Within r2SCAN on HSE06 geometries, a substitutional Zr impurity in cubic diamond (C) (charge +1, spin 1/2, about Cs symmetry, nucleus: C with 4 C at 1.49 to 1.58 Å and 1 Zr at 2.54 Å, 1.49 Å from the atom with the most spin, mean of 2 alike) (remark: in a test radical the isotropic part was over 25% off the all-electron value) is found to have an isotropic ¹³C hyperfine coupling constant of -3.74 MHz and an axial component b of the carbon-13 hyperfine tensor (A∥ = a + 2b) of 3.14 MHz. A pair made of a F-for-C substitution and a Ga-for-Si substitution in 4H-SiC (space group P63mc) (4H polytype, charge +1, spin 1/2, on the hexagonal site of Si and the quasi-cubic site of C, about C1 symmetry, nucleus: C with 4 Si at 1.85 to 1.89 Å, 1.85 Å from the atom with the most spin) was studied in HSE06 (remark: this charge is never the stable one), where its isotropic ¹³C hyperfine coupling constant equals 4.91 MHz, its axial component b of the carbon-13 hyperfine tensor (A∥ = a + 2b) equals 3.57 MHz, its spin density integrated over the atom's Voronoi cell equals 0.036 electrons, its net s-electron spin within the atom's projector augmented-wave sphere equals 0.001 electrons and its p-orbital spin population in the atom's PAW sphere equals 0.011 electrons.